Relaxed structures from a DFT study of interstitial O near the interface of amorphous HfO2 on monolayer MoS2

They can include metastable forms and reference structures, such as a clean host or a free molecule. Learned potentials proposed many of the starting structures, and made any amorphous part.

A periodic cell (H8Hf46Mo16O97S32, charge -2), relaxed in HSE06+D3(BJ):
199
Lattice="12.6898 0 0 0 10.9897 0 0 0 19.6023" pbc="T T T"
S 1.13 1.289 1.532
S 4.302 1.293 1.525
S 7.475 1.295 1.526
S 10.653 1.304 1.544
S 2.708 4.027 1.533
S 5.887 4.035 1.52
S 9.067 4.035 1.524
S 12.24 4.03 1.52
S 1.135 6.79 1.507
S 4.293 6.794 1.528
S 7.479 6.795 1.522
S 10.65 6.783 1.501
S 2.726 9.547 1.518
S 5.887 9.537 1.538
S 9.055 9.548 1.55
S 12.244 9.551 1.506
Mo 9.063 5.874 3.049
Mo 12.241 5.874 3.044
Mo 1.137 8.62 3.044
Mo 10.665 8.614 3.04
Mo 2.715 0.379 3.07
Mo 5.889 0.378 3.069
Mo 9.057 0.389 3.07
Mo 12.243 0.373 3.072
Mo 1.13 3.118 3.076
Mo 4.304 3.124 3.064
Mo 7.474 3.128 3.06
Mo 10.655 3.138 3.075
Mo 2.716 5.868 3.053
Mo 5.89 5.871 3.052
Mo 4.302 8.622 3.067
Mo 7.466 8.615 3.068
S 1.129 1.283 4.61
S 4.304 1.294 4.604
S 7.466 1.301 4.607
S 10.648 1.3 4.611
S 2.726 4.045 4.603
S 5.889 4.047 4.593
S 9.057 4.056 4.599
S 12.243 4.065 4.599
S 1.138 6.788 4.585
S 4.305 6.782 4.59
S 7.475 6.782 4.591
S 10.651 6.787 4.577
S 2.712 9.53 4.6
S 5.885 9.534 4.613
S 9.069 9.515 4.57
S 12.248 9.515 4.575
H 9.047 10.14 6.704
H 11.263 7.463 7.045
O 2.5 2.024 7.212
H 9.093 3.444 7.179
O 12.128 2.594 7.343
O 11.981 10.69 7.276
O 12.16 7.546 7.379
O 9.23 10.808 7.367
H 6.379 5.487 7.527
Hf 10.797 1.21 7.561
O 1.653 4.81 7.623
O 6.772 6.369 7.62
O 3.684 6.704 7.638
O 5.396 3.942 7.825
O 9.021 2.837 7.927
O 4.354 9.864 7.871
O 1.955 9.833 8.012
O 5.216 1.148 8.303
Hf 1.111 2.898 8.344
Hf 3.668 4.815 8.292
Hf 3.141 0.565 8.371
O 11.069 5.027 8.391
Hf 0.016 9.314 8.449
O 7.598 9.061 8.521
Hf 0.151 5.861 8.592
Hf 6.653 2.63 8.707
Hf 3.303 8.284 8.682
Hf 6.012 10.286 8.933
O 1.326 7.567 9.052
O 7.559 0.722 9.269
O 1.126 1.183 9.349
Hf 7.258 7.142 9.323
O 10.755 8.898 9.431
Hf 9.144 10.115 9.447
O 10.549 0.741 9.456
O 9.149 6.47 9.496
O 3.043 3.266 9.553
O 7.543 4.419 9.587
O 5.339 8.182 9.624
Hf 9.667 4.437 9.679
O 0.671 4.315 9.927
O 3.751 5.629 10.154
O 3.252 0.229 10.377
O 0.513 9.745 10.389
O 12.244 6.603 10.453
O 6.021 2.578 10.56
O 11.21 3.238 10.615
O 3.079 8.296 10.784
O 8.508 8.606 10.889
O 5.883 10.666 10.866
O 8.677 2.694 11.008
Hf 10.282 7.408 10.994
O 6.526 6.305 11.085
Hf 1.246 0.549 11.238
Hf 0.935 7.962 11.215
O 8.95 0 11.345
Hf 10.416 1.598 11.337
Hf 2.978 4.073 11.431
O 10.344 5.387 11.419
Hf 4.644 7.033 11.369
Hf 7.193 1.154 11.537
Hf 6.878 4.234 11.572
Hf 12.281 4.733 11.67
O 1.585 5.553 11.953
Hf 4.154 10.339 11.982
O 1.922 2.324 12.096
O 4.92 4.386 12.224
O 11.71 8.328 12.151
O 12.139 0.804 12.269
O 5.252 8.687 12.507
O 2.172 10.319 12.55
Hf 8.361 9.388 12.828
O 6.976 2.578 13.009
O 8.243 4.822 12.986
O 9.389 7.484 13.013
O 1.552 7.967 13.069
O 4.759 0.649 13.222
O 3.826 6.637 13.214
O 9.888 1.726 13.284
O 12.486 3.609 13.328
O 7.281 10.983 13.295
O 2.86 4.102 13.622
O 10.039 9.926 13.604
O 12.275 6.193 13.651
Hf 1.856 6.154 14.01
Hf 1.468 2.644 14.144
Hf 11.13 8.01 14.126
Hf 11.222 0.483 14.225
Hf 8.675 3.158 14.218
O 6.082 6.082 14.179
Hf 4.701 4.61 14.422
Hf 8.135 6.35 14.405
Hf 5.141 7.922 14.4
O 7.3 8.342 14.368
Hf 1.625 9.517 14.428
O 12.3 9.722 14.596
O 1.855 0.577 14.733
Hf 6.104 0.86 14.752
O 3.486 8.985 14.925
O 4.939 2.606 15.022
O 10.084 6.203 15.122
Hf 11.7 4.859 15.196
O 10.383 3.381 15.284
O 1.073 4.585 15.291
O 12.601 1.817 15.363
O 7.814 1.872 15.423
O 1.247 7.58 15.402
O 7.898 4.565 15.499
O 3.402 5.841 15.504
O 5.633 9.968 15.45
O 10.109 8.646 15.872
O 10.294 0.732 15.989
O 2.495 2.648 16.086
O 7.917 6.955 16.432
O 5.322 4.604 16.481
O 5.232 7.699 16.459
O 8.098 10.518 16.532
O 11.989 6.512 16.559
Hf 7.133 8.875 16.596
O 1.661 9.703 16.703
Hf 1.445 0.755 16.77
Hf 3.92 9.507 16.885
Hf 4.471 2.571 16.968
O 5.967 1.184 17.051
Hf 11.452 2.171 17.073
O 12.078 4.091 17.111
Hf 10.105 7.01 17.168
O 3.433 0.551 17.343
Hf 1.449 4.032 17.262
Hf 0.815 7.726 17.298
Hf 8.072 1.463 17.413
Hf 7.325 4.988 17.378
Hf 3.935 6.082 17.425
Hf 10.382 10.13 17.368
O 12.162 0.225 17.549
O 1.725 5.962 17.86
O 3.111 7.969 17.896
O 0.782 2.276 18.034
O 9.721 2.776 17.965
H 9.6 3.755 18.044
O 11.616 8.447 18.045
H 5.864 10.64 17.994
O 7.155 3.195 18.12
O 3.44 4.056 18.056
O 9.198 5.43 18.068
O 5.737 9.668 18.057
O 8.847 8.538 18.166
O 5.805 6.029 18.539
O 9.335 0.304 18.575
H 6.041 6.776 19.091
H 8.773 8.81 19.086

A periodic cell (H8Hf46Mo16O97S32, charge +1, net moment 1 μB), relaxed in HSE06+D3(BJ):
199
Lattice="12.6898 0 0 0 10.9897 0 0 0 19.6023" pbc="T T T"
O 12.564 4.291 0.214
S 7.726 1.496 1.535
S 9.34 4.222 1.547
S 7.731 6.974 1.531
S 10.935 6.964 1.524
S 12.531 9.738 1.519
S 9.334 9.751 1.525
S 1.41 1.495 1.566
S 4.558 1.496 1.573
S 10.927 1.504 1.551
S 2.985 4.23 1.601
S 6.143 4.234 1.555
S 1.41 6.972 1.565
S 4.55 6.989 1.591
S 3 9.739 1.559
S 6.143 9.741 1.565
S 12.535 4.246 1.682
Mo 10.931 8.811 3.033
Mo 2.978 0.571 3.111
Mo 6.155 0.577 3.092
Mo 9.323 0.58 3.058
Mo 12.505 0.564 3.081
Mo 1.435 3.292 3.146
Mo 4.578 3.321 3.115
Mo 7.74 3.328 3.072
Mo 10.893 3.312 3.11
Mo 2.987 6.066 3.127
Mo 6.158 6.068 3.087
Mo 9.327 6.069 3.059
Mo 12.507 6.109 3.116
Mo 1.413 8.809 3.078
Mo 4.573 8.819 3.107
Mo 7.739 8.813 3.056
S 9.342 9.713 4.546
S 1.38 1.445 4.641
S 4.576 1.483 4.641
S 7.747 1.496 4.608
S 10.891 1.459 4.617
S 6.177 4.243 4.626
S 12.496 4.245 4.621
S 9.309 4.257 4.622
S 4.592 6.985 4.641
S 7.752 6.994 4.601
S 10.879 7.007 4.593
S 2.983 9.722 4.632
S 6.179 9.731 4.625
S 12.504 9.707 4.578
S 3.016 4.236 4.672
S 1.413 7.003 4.651
H 9.075 10.099 6.694
H 11.157 7.407 7.09
O 2.452 1.997 7.192
H 9.049 3.393 7.155
O 11.84 10.627 7.231
O 12.05 2.546 7.297
O 9.113 10.801 7.345
H 6.287 5.411 7.444
O 12.076 7.493 7.351
O 6.719 6.276 7.524
Hf 10.707 1.18 7.582
O 1.565 4.746 7.595
O 3.599 6.603 7.611
O 5.293 3.862 7.779
O 4.266 9.779 7.805
O 8.966 2.781 7.899
O 1.861 9.759 7.925
O 5.129 1.065 8.243
Hf 3.053 0.49 8.31
Hf 1.016 2.838 8.326
Hf 3.566 4.716 8.279
O 10.97 4.989 8.32
Hf 12.615 9.269 8.394
O 7.53 8.968 8.47
Hf 0.062 5.799 8.562
Hf 3.208 8.207 8.611
Hf 6.544 2.565 8.664
Hf 5.937 10.196 8.839
O 1.245 7.507 9.032
O 7.458 0.653 9.242
Hf 7.173 7.037 9.246
O 1.012 1.095 9.282
O 9.067 6.404 9.429
O 10.663 8.816 9.387
Hf 9.064 10.037 9.409
O 10.454 0.674 9.458
O 7.461 4.337 9.549
O 5.262 8.063 9.545
O 2.921 3.184 9.562
Hf 9.585 4.382 9.603
O 0.509 4.229 9.861
O 3.683 5.507 10.16
O 3.127 0.145 10.309
O 0.4 9.692 10.337
O 12.178 6.522 10.442
O 5.911 2.509 10.521
O 11.069 3.164 10.583
O 3.021 8.259 10.727
O 8.417 8.513 10.842
O 5.752 10.54 10.769
Hf 10.188 7.325 10.932
O 8.513 2.609 11.036
O 6.454 6.184 11.052
Hf 1.131 0.501 11.184
Hf 0.843 7.933 11.165
Hf 10.27 1.541 11.335
Hf 4.584 6.955 11.275
O 8.838 10.902 11.31
Hf 7.064 1.033 11.433
O 10.239 5.319 11.365
Hf 2.938 3.947 11.457
Hf 6.823 4.127 11.554
Hf 12.178 4.643 11.629
Hf 4.005 10.169 11.854
O 1.491 5.352 11.955
O 1.775 2.267 12.092
O 11.613 8.237 12.114
O 12.016 0.736 12.197
O 4.87 4.196 12.29
O 5.178 8.565 12.482
O 2.034 10.206 12.466
Hf 8.241 9.27 12.761
O 4.525 0.605 13.032
O 6.831 2.4 13.044
O 8.168 4.652 13.036
O 9.257 7.37 12.983
O 1.499 7.842 13.009
O 3.738 6.496 13.105
O 7.105 10.844 13.177
O 9.782 1.656 13.305
O 12.299 3.552 13.362
O 9.933 9.795 13.524
O 12.182 6.121 13.631
O 2.773 3.988 13.685
Hf 1.768 6.031 13.972
Hf 11.042 7.915 14.046
Hf 11.162 0.323 14.136
Hf 1.309 2.566 14.149
O 6.011 5.922 14.185
Hf 8.52 2.994 14.281
Hf 4.986 7.694 14.321
Hf 5.878 0.872 14.44
Hf 4.63 4.436 14.435
Hf 8.043 6.263 14.398
O 7.161 8.289 14.382
Hf 1.589 9.416 14.366
O 12.243 9.558 14.526
O 1.7 0.506 14.66
O 3.546 9.074 14.823
O 4.766 2.475 15.145
Hf 11.562 4.749 15.15
O 9.991 6.154 15.126
O 12.427 1.709 15.329
O 0.931 4.527 15.329
O 10.173 3.244 15.432
O 3.449 5.831 15.442
O 1.346 7.504 15.35
O 7.503 1.768 15.536
O 7.802 4.513 15.518
O 5.69 10.297 15.676
O 10.162 0.504 15.811
O 9.942 8.682 15.884
O 2.229 2.562 16.127
O 5.228 7.788 16.348
O 11.985 6.504 16.407
O 7.831 6.922 16.481
O 5.265 4.484 16.606
Hf 7.046 8.884 16.555
O 1.637 9.636 16.625
Hf 1.263 0.678 16.7
Hf 3.876 9.481 16.834
Hf 11.21 2.044 17.017
Hf 4.205 2.422 17.103
O 11.809 4.031 17.112
Hf 10.18 7.083 17.105
Hf 0.82 7.692 17.221
O 8.058 10.491 17.184
O 3.318 0.496 17.307
Hf 1.175 3.947 17.332
Hf 7.18 5.052 17.325
O 12.052 0.072 17.396
Hf 3.779 5.951 17.425
Hf 10.247 10.151 17.351
Hf 7.729 1.528 17.498
O 1.639 5.899 17.815
O 3.06 7.888 17.805
O 5.785 1.546 17.933
O 11.626 8.411 17.942
O 0.51 2.144 17.989
O 7.794 3.415 18.148
O 3.229 3.962 18.061
O 5.635 9.406 18.146
O 9.727 1.249 18.194
O 9.161 5.636 18.231
O 9.002 8.484 18.283
O 5.641 6.096 18.529
H 5.831 10.288 18.487
H 9.554 4.828 18.567
H 5.796 6.975 18.885
H 8.884 8.283 19.21

A periodic cell (H16Hf92Mo32O193S64), relaxed in HSE06+D3(BJ):
397
Lattice="12.6898 10.9897 0 -12.6898 10.9897 0 0 0 19.6023" pbc="T T T"
O -0.128 4.282 0.201
S -3.362 4.202 1.54
S -1.772 6.947 1.521
S -4.974 6.958 1.522
S 7.71 6.957 1.519
S -9.705 9.723 1.536
S -3.372 9.733 1.53
S -0.178 9.716 1.513
S 2.983 9.724 1.544
S 9.315 9.731 1.521
S -4.98 12.46 1.53
S 1.388 12.455 1.548
S 7.711 12.461 1.525
S 10.914 12.472 1.548
S -6.562 15.201 1.548
S -3.366 15.186 1.537
S -0.191 15.188 1.538
S 6.127 15.2 1.54
S -1.782 17.931 1.498
S 1.395 17.942 1.526
S -0.178 20.711 1.499
S 1.396 1.474 1.556
S 2.973 4.212 1.589
S 1.397 6.958 1.552
S 4.533 6.976 1.579
S -6.561 9.724 1.555
S 6.127 9.723 1.555
S -8.148 12.466 1.562
S -1.779 12.465 1.551
S 4.541 12.463 1.552
S 2.965 15.198 1.568
S 4.536 17.966 1.565
S -0.16 4.229 1.673
Mo -1.775 8.79 3.036
Mo -3.381 17.036 3.045
Mo -1.77 19.775 3.018
Mo -0.198 0.54 3.073
Mo -1.805 3.294 3.102
Mo 1.419 3.276 3.136
Mo -6.553 6.048 3.071
Mo -3.381 6.048 3.055
Mo 2.971 6.049 3.115
Mo 6.141 6.049 3.079
Mo -0.192 6.088 3.107
Mo -8.135 8.8 3.091
Mo -4.97 8.792 3.055
Mo 1.398 8.794 3.07
Mo 4.556 8.806 3.098
Mo 7.722 8.791 3.052
Mo -9.728 11.538 3.099
Mo -6.555 11.546 3.088
Mo -0.199 11.53 3.076
Mo 2.964 11.546 3.096
Mo 6.136 11.548 3.083
Mo 9.308 11.548 3.057
Mo -3.387 11.551 3.064
Mo -8.128 14.292 3.109
Mo -4.964 14.291 3.068
Mo -1.782 14.294 3.087
Mo 1.38 14.281 3.098
Mo 4.554 14.289 3.093
Mo 7.724 14.295 3.063
Mo -0.197 17.031 3.056
Mo 2.967 17.035 3.09
Mo 1.392 19.777 3.051
S 9.33 9.682 4.542
S 1.364 1.421 4.638
S -3.397 4.234 4.616
S -0.203 4.229 4.622
S -4.962 6.969 4.596
S -1.825 6.983 4.593
S 1.402 6.988 4.646
S 4.573 6.971 4.635
S 7.738 6.97 4.595
S -9.732 9.694 4.62
S -6.538 9.707 4.624
S -3.368 9.689 4.552
S -0.195 9.687 4.582
S 2.965 9.713 4.628
S 6.159 9.713 4.623
S -1.809 12.447 4.611
S 1.362 12.442 4.621
S 10.88 12.428 4.615
S -8.136 12.452 4.639
S -4.967 12.466 4.613
S 4.555 12.459 4.632
S 7.726 12.466 4.605
S -6.528 15.214 4.621
S -3.379 15.22 4.605
S -0.203 15.223 4.618
S 2.974 15.205 4.636
S 6.149 15.212 4.611
S -1.799 17.955 4.561
S 1.378 17.955 4.607
S 4.561 17.952 4.622
S -0.195 20.666 4.568
S 3.001 4.222 4.669
H -3.636 10.127 6.676
H 9.054 10.122 6.67
H -1.422 18.43 6.949
H -1.437 7.437 6.968
H -3.665 3.412 7.144
H -3.662 14.401 7.142
O -10.209 13.03 7.227
O 2.479 13.024 7.22
O -0.634 2.574 7.33
O -0.819 10.663 7.255
O 11.874 10.662 7.251
O 9.136 10.799 7.345
O -0.633 13.566 7.333
O -0.553 18.513 7.349
O -0.562 7.52 7.356
O -3.554 10.804 7.351
H -6.397 16.422 7.442
H 6.298 16.425 7.44
O -5.964 6.298 7.546
O 6.724 6.294 7.546
Hf 10.716 12.19 7.548
O 1.58 4.769 7.616
O 3.62 6.619 7.641
Hf -1.972 12.193 7.554
O 1.585 15.76 7.613
O 3.622 17.615 7.637
O -8.401 9.805 7.822
O 4.287 9.802 7.817
O -7.376 14.874 7.8
O 5.315 14.875 7.794
O -10.803 9.787 7.949
O 1.884 9.784 7.945
O -3.732 13.806 7.901
O 8.954 13.802 7.9
Hf 1.03 2.861 8.339
Hf 3.581 4.73 8.288
O -1.698 5.012 8.335
Hf -9.613 11.511 8.319
Hf 3.075 11.508 8.314
O -7.536 12.082 8.257
O 5.153 12.08 8.254
Hf 1.034 13.852 8.333
Hf 3.584 15.726 8.282
O -1.696 16.007 8.33
Hf -0.051 9.294 8.396
Hf -0.048 20.287 8.396
O -5.14 8.989 8.482
O 7.547 8.986 8.478
Hf 0.083 5.826 8.567
Hf -9.458 8.233 8.624
Hf 3.228 8.231 8.62
Hf 0.085 16.817 8.562
Hf -6.118 13.582 8.664
Hf 6.571 13.581 8.659
Hf -6.728 10.222 8.843
Hf 5.959 10.22 8.841
O 1.269 7.528 9.052
O 1.271 18.519 9.052
O -5.208 11.665 9.249
O 7.48 11.662 9.244
O 1.038 1.12 9.299
Hf -5.498 7.058 9.255
Hf 7.191 7.056 9.254
O 1.04 12.109 9.292
O -3.601 6.427 9.437
O -2 8.843 9.4
Hf -3.6 10.063 9.405
Hf 9.088 10.059 9.399
O -2.233 11.704 9.444
O 10.455 11.702 9.438
O -3.602 17.418 9.431
O -1.999 19.832 9.397
O 2.943 3.211 9.591
Hf -3.085 4.404 9.607
O -7.406 8.086 9.562
O 5.284 8.088 9.558
O 2.947 14.203 9.581
O -5.209 15.358 9.563
Hf -3.084 15.397 9.6
O 7.479 15.359 9.559
O 0.532 4.257 9.877
O 0.535 15.247 9.874
O 3.704 5.53 10.176
O 3.704 16.525 10.171
O 0.422 9.716 10.346
O -9.536 11.165 10.321
O 3.152 11.162 10.318
O 0.425 20.708 10.347
O -0.493 17.539 10.445
O -0.492 6.548 10.451
O -6.75 13.523 10.527
O 5.939 13.523 10.521
O -1.597 3.19 10.591
O -1.6 14.182 10.585
O 3.043 8.288 10.737
O 3.046 19.277 10.742
O 8.439 8.535 10.846
O -6.913 10.566 10.775
O 5.775 10.564 10.774
Hf -2.479 7.35 10.934
O -4.247 8.54 10.85
Hf -2.48 18.34 10.931
O -4.152 13.622 11.038
O 8.541 13.623 11.028
O -6.212 6.212 11.067
O 6.475 6.209 11.067
Hf 0.866 7.956 11.172
Hf -11.529 11.516 11.193
Hf 1.158 11.512 11.185
Hf 0.863 18.947 11.169
Hf 4.605 6.981 11.279
O -3.825 10.927 11.313
O 8.864 10.922 11.307
Hf 10.295 12.549 11.322
Hf -2.396 12.556 11.328
Hf 4.607 17.967 11.285
O -2.43 5.344 11.372
Hf -5.599 12.047 11.434
Hf 7.093 12.046 11.425
O -2.432 16.335 11.366
Hf 2.958 3.978 11.47
Hf 2.959 14.968 11.46
Hf -0.492 4.669 11.633
Hf -5.844 15.139 11.561
Hf 6.845 15.14 11.555
Hf -0.493 15.661 11.629
Hf -8.66 10.193 11.858
Hf 4.028 10.193 11.858
O 1.508 5.383 11.969
O 1.513 16.376 11.962
O 1.798 2.292 12.109
O -1.053 8.262 12.121
O 1.797 13.28 12.093
O -1.056 19.25 12.118
O -0.652 0.76 12.192
O -0.649 11.754 12.194
O -7.797 15.2 12.302
O 4.894 15.219 12.293
O -7.479 8.595 12.483
O 5.198 8.591 12.491
O -10.628 10.23 12.477
O 2.058 10.229 12.474
Hf -4.421 9.298 12.763
Hf 8.263 9.292 12.76
O -4.499 4.677 13.035
O -3.407 7.398 12.987
O 1.521 7.868 13.02
O -8.137 11.614 13.042
O 4.542 11.616 13.042
O 6.859 13.412 13.039
O -4.495 15.663 13.039
O -3.411 18.382 12.986
O 1.52 18.858 13.016
O 3.757 6.518 13.106
O -5.829 13.412 13.052
O 3.768 17.52 13.128
O -5.558 10.869 13.181
O 7.128 10.868 13.172
O -2.877 12.68 13.306
O 9.805 12.669 13.295
O -0.365 3.585 13.372
O -0.375 14.565 13.358
O -2.729 9.83 13.522
O 9.955 9.819 13.521
O -0.491 17.135 13.637
O 2.791 4.019 13.7
O -0.483 6.154 13.652
O 2.797 15.002 13.683
Hf 1.786 6.059 13.984
Hf 1.796 17.051 13.974
Hf -1.628 18.93 14.049
Hf -1.627 7.945 14.051
Hf -1.499 11.345 14.134
Hf 11.183 11.338 14.131
Hf 1.328 13.581 14.134
Hf 1.329 2.594 14.159
O 6.032 5.946 14.184
O -6.655 5.955 14.193
Hf -7.659 7.739 14.326
Hf 5.001 7.715 14.327
Hf -4.145 14.008 14.287
Hf 8.546 14.005 14.277
Hf 4.65 4.462 14.444
Hf -4.62 6.287 14.399
O -5.498 8.314 14.386
O 7.181 8.312 14.382
Hf 1.607 9.442 14.374
Hf -6.784 11.883 14.448
Hf 5.906 11.883 14.439
Hf 4.653 15.458 14.442
Hf -4.627 17.278 14.398
Hf 1.612 20.429 14.373
O -0.427 9.588 14.53
O -0.423 20.573 14.521
O -10.966 11.518 14.665
O 1.703 11.519 14.659
O -9.122 9.093 14.829
O 3.561 9.095 14.829
O -2.671 6.186 15.131
O -7.905 13.485 15.144
O 4.8 13.492 15.137
O -2.68 17.164 15.128
Hf -1.105 4.776 15.164
Hf -1.108 15.769 15.159
O -0.244 1.729 15.324
O 0.953 4.556 15.346
O -0.236 12.747 15.34
O 0.949 15.541 15.308
O -2.492 3.267 15.425
O 3.473 5.873 15.443
O 1.351 7.533 15.363
O 1.365 18.514 15.359
O -4.858 4.536 15.511
O -5.159 12.782 15.542
O 7.532 12.779 15.532
O -2.492 14.266 15.452
O -4.871 15.525 15.514
O 3.45 16.818 15.463
O -6.973 10.305 15.667
O 5.709 10.318 15.668
O -2.49 11.523 15.809
O 10.183 11.514 15.802
O -2.727 8.711 15.879
O 9.97 8.7 15.875
O 2.244 2.585 16.134
O 2.269 13.57 16.098
O 5.246 7.814 16.349
O -0.686 6.517 16.445
O -7.438 7.807 16.353
O -0.685 17.517 16.407
O -4.831 6.942 16.478
O 7.851 6.944 16.474
Hf -5.613 8.904 16.578
Hf 7.063 8.903 16.562
O -11.032 9.654 16.631
O 1.653 9.671 16.63
O -7.408 15.499 16.595
O 5.301 15.5 16.595
Hf -11.405 11.688 16.703
Hf 1.287 11.703 16.705
Hf -8.789 9.499 16.839
Hf 3.898 9.508 16.838
Hf -1.458 2.06 17.016
Hf -1.454 13.074 17.028
O -0.864 4.044 17.114
Hf -2.492 7.116 17.111
Hf -8.468 13.436 17.102
Hf 4.241 13.434 17.094
O -0.841 15.064 17.144
Hf -2.491 18.096 17.107
Hf 0.839 7.721 17.236
O -4.604 10.524 17.17
O 8.081 10.51 17.162
Hf 0.84 18.701 17.232
Hf -5.471 5.069 17.326
Hf -2.416 10.186 17.349
Hf 10.267 10.173 17.347
O -9.347 11.505 17.299
O 3.343 11.516 17.297
Hf 1.233 14.963 17.278
Hf -5.49 16.066 17.325
Hf 1.189 3.97 17.352
Hf 3.796 5.978 17.432
O -0.609 11.117 17.408
O 12.074 11.076 17.381
Hf 3.814 16.964 17.436
Hf -4.942 12.545 17.509
Hf 7.757 12.533 17.498
O 1.66 5.925 17.819
O 3.072 7.915 17.796
O 1.645 16.898 17.84
O 3.076 18.889 17.794
O -1.054 8.465 17.927
O -6.888 12.56 17.919
O 5.813 12.559 17.918
O -1.045 19.421 17.935
O 0.524 2.157 17.984
O 0.558 13.197 18.001
O 3.258 14.975 18.035
O 3.248 3.989 18.052
O -7.033 9.435 18.139
O 5.652 9.436 18.136
O -4.874 14.431 18.139
O 7.839 14.418 18.127
O -3.502 5.658 18.222
O 9.752 12.241 18.182
O -2.939 12.272 18.183
O -3.518 16.648 18.218
O -3.688 8.517 18.265
O 9.017 8.509 18.266
O -7.012 6.085 18.515
O 5.66 6.095 18.513
H -6.846 10.304 18.511
H 5.844 10.304 18.509
H -3.103 4.877 18.611
H -3.154 15.857 18.622
H -6.856 6.886 19.02
H 5.816 6.904 19.005
H 8.908 8.346 19.203
H -3.807 8.368 19.203
